Simulation summary

formula; space group; system; functional; result; experiment
LaY2O4; Cmcm; under biaxial strain of +0.75% in the (001) plane; r2SCAN; "a-axis lattice constant 3.383 angstrom; lattice parameter b 11.29 angstrom; c 10.95 angstrom; density 6.045 g cm⁻³; average nearest-neighbor distance ⟨dNN⟩ 2.301 angstrom; distance from oxygen to the closest atom in its first coordination shell 2.232 angstrom"; -
rock-salt VN; Fm-3m; at 8 GPa; r2SCAN; "a-axis lattice constant 4.075 angstrom; density 6.375 g cm⁻³; average nearest-neighbor distance ⟨dNN⟩ 2.037 angstrom; distance from nitrogen to the closest atom in its first coordination shell 2.037 angstrom; longest N bond length in the first coordination shell 2.037 angstrom; ΔV/V -2.255 %"; "VN (Fm-3m) at ambient pressure: density = 6.13 g/cm³ (298 K); VN (fcc, Fm-3m) at ambient pressure: a = 4.137 Å"